r²SCAN predicts that near-interfacial O_i defect in an a-HfO₂/a-InGa₃Zn₂O₈ stack (depth of 0.7 Å in amorphous HfO₂ from interface 1, 2 O neighbor(s) in charge state +2, 2 Hf and 2 Zn neighbor(s) in charge state -2) (remark: one site in one model; one charge is only metastable; the glass itself may hold the carrier; not converged with the cell's size; the same calculation in HSE06 missed its lab check) has a +2/+1 CTL referenced to the VBM of amorphous InGa₃Zn₂O₈ of 0.29 eV.